DFT results

* Ir2ZnAl (Fm-3m, No. 225), (1 1 0) facet, film thickness 12.7 Å: HSE06 computed energy gap 0.00 eV
* Fe4Pt (I4/m, No. 87), (1 1 0) facet, film thickness 13.8 Å: HISS computed energy gap 0.00 eV
* VCo3, film, in (0001) orientation,, around 14 angstroms thick, outermost cobalt swapped out for iron: PBEsol (remark: doubtful) computed energy gap 0.00 eV
* SnC5Si2 (I-4, No. 82): HSE06 computed energy gap 1.78 eV